Calculated properties

formula  system  theory  remark  shortest bond length Si-Si [Å]  longest bond length Si-Si [Å]  bond length Si-N (to the adsorbate) [Å]
Si(100)-(2×1), with one F on each dimer atom  surface Si atom (bonded to 3 Si, and to N of the adsorbate; 2.7 Å below the adsorbate-free surface's top heavy atom; one of 2 alike) beside reacted NF3 (split into N (on Si) and 3 × F (on Si)), coverage 0.85 per nm²  r2SCAN+rVV10  other products may be lower  2.36  2.44  1.81